formula & space group & system & method & remark & result \\
\hline
tetragonal W8Cr & I4/mmm & (100)-oriented surface, 9.4 Å thin film & r2SCAN+rVV10 & - & density of states within about 0.2 eV of the Fermi energy 0.703 states/eV per atom \\
MgCN2 & - & (11-20) film, about 8 Å thick, with Cd for the outermost Mg & EV93 & - & E_vac − E_VBM 4.55 eV \\
Sb4STe5 & C2/m & sheet, 1 layer & HLE16 & - & E_vac − E_VBM 6.14 eV \\
tetragonal Ra2GeO4 & I4/mmm & - & HSE06 & - & a-axis length 4.055 Å; lattice parameter c 13.48 Å; density 8.816 g/cm3; average nearest-neighbour interatomic distance 2.167 Å; minimum distance between any two atoms 1.844 Å \\
cubic Co5Se8 & F-43m & (001)-oriented surface, 14.5 Å thin film & r2SCAN+rVV10 & - & theoretical band gap 0.00 eV \\
La2Co3Ir3Rh4 & Imm2 & - & PBEsol & - & volume 16.1 Å^3/atom \\
rhombohedral ordered MgS0.5Te0.5 & R3m & (11-20)-oriented surface, 12.8 Å thin film & PBEsol+SOC & - & E_vac − E_VBM 5.40 eV \\
Cr23C6-type Fe23B6 & - & O dopant on a B site, 1-in-6 replacement & PBEsol & - & a-axis length 10.48 Å; average nearest-neighbor distance at the 8-coordinate dopant site 2.116 Å; relative change in volume per atom 1.071 % \\
monoclinic BaCuSbSe3 & P21/m & (010)-oriented surface, 4.1 Å thin film & HSE06 & - & average nearest-neighbour interatomic distance 2.547 Å; slab thickness between the outermost nuclei 2.351 Å; minimum distance between any two atoms 2.384 Å \\
orthorhombic ordered AlP0.6Sb0.4 & Imm2 & - & LDA & - & theoretical band gap 0.71 eV \\
tetragonal MgNi4As2 & P42/mnm & (001)-oriented surface, 3.7 Å thin film & PBEsol & - & work function 4.55 eV \\
trigonal ScRhAs & P31m & P dopant on an As site (next to 6 Rh and 3 Sc), 1-in-9 replacement & HSE06 & - & ΔE_sub -0.47 eV \\
pyrite PdN2 & Pa-3 & (001) surface, 7.3 Å film & HISS & - & theoretical band gap 0.36 eV \\
tetragonal TiTaMo2 & P4/mmm & neutral Mo-on-Ta antisite defect, periodic cell with 32 atoms & r2SCAN & - & mean outward NN displacement Δr around the defect -0.041 Å; greatest distance moved by any host atom 0.041 Å \\
HfNi2Si2 & I4/mmm & Au substituting for Hf, 1 in 5 & PBEsol & - & density of states within about 0.4 eV of the Fermi energy 0.527 states/eV per atom \\
orthorhombic Mo3ReS6Te2 & Pmm2 & Cl dopant on a S site (site 2 of 3), doped with 16.7% chlorine & r2SCAN+D3(BJ) & - & density of states within about 0.4 eV of the Fermi energy 0.238 states/eV per atom \\
monoclinic Ga2AlSb3 & Cm & neutral vacancy on the Ga sublattice, periodic cell with 36 atoms & HSE06 & - & theoretical widest DOS gap near the Fermi level EF 0.749 eV; theoretical HOMO-LUMO gap 0.000 eV \\
cubic RbK2IrH6 & Fm-3m & neutral vacancy on the H sublattice, 30 atoms per supercell, pure elements as reference & MACE-MPA-0 (machine-learned potential) & - & formation energy E_f 1.16 eV \\
rhombohedral MnS2 & R-3m & - & rVV10 & - & magnetization M 0.99 μB/atom \\
triclinic AlGa3Se2S2Te2 & P1 & - & HSE06 & - & theoretical band gap 2.77 eV \\
rhombohedral BaCN2 & - & B dopant on a C site, 1-in-12 replacement & PBEsol & - & total magnetization of the cell 1 μB; largest local magnetic moment (spin contribution) 0.208 μB \\
FePt2Ni8 & - & (100) film, about 12 Å thick (on the ordered crystal's own axes) & HSE06 & - & magnetization M 1.02 μB/atom \\
hexagonal Au2ZnGa2 & P63/mmc & Cu dopant on an Au site, 1-in-12 replacement & PET-OMAD-S (machine-learned potential) & - & ΔE_sub 0.51 eV \\
monoclinic Gd6AsO8 & Cm & dopants on nearby sites & PBEsol & - & total magnetization of the cell 84 μB; largest local magnetic moment (spin contribution) 6.867 μB \\
tetragonal Mg2TaPt3 & P4/mmm & Cd dopant on a Mg site, 1-in-8 replacement & r2SCAN & - & ΔE_sub 0.91 eV \\
trigonal ZrNb2MoN4 & P3m1 & - & PBEsol & - & lowest zone-centre optic mode frequency (negative when imaginary) 94.44 cm-1 \\
trigonal Ca4Pb6As6O24BrCl & P-3 & - & PBEsol & - & B0 64 GPa \\
monoclinic HfTaNbTe6 & Cm & - & r2SCAN+D3(BJ) & - & density of states within about 0.4 eV of the Fermi energy 0.513 states/eV per atom; enthalpy of mixing ΔH_mix from the C2/m end members HfTa2Te6 and HfNb2Te6 -1.488 meV atom⁻¹ \\
triclinic In7P2Sb5 & P1 & neutral vacancy on the P sublattice (site 1 of 2), 28 atoms per supercell, pure elements as reference & r2SCAN+D3(BJ)-ATM & - & formation energy E_f 2.46 eV \\
CaAgF4 & I41/a & (101) surface, 9.9 Å film & OFR2 & doubtful: it includes the strain energy of another functional's geometry & surface energy σ 0.22 J/m^2 \\
orthorhombic PbZrO3 & Imma & neutral Pb-on-Zr antisite defect, periodic cell with 30 atoms & HISS & - & theoretical widest DOS gap near the Fermi level EF 3.666 eV; theoretical HOMO-LUMO gap 3.666 eV \\
GdCuIn & P-62m & - & MACE-MPA-0 (machine-learned potential) & - & c44 49.51 GPa; isotropic Poisson ratio (VRH) 0.304; speed of sound (longitudinal, polycrystalline) 3.638 km/s; shear sound speed (polycrystalline) 1.931 km/s; Debye temperature ΘD from the average sound velocity 229.4 K \\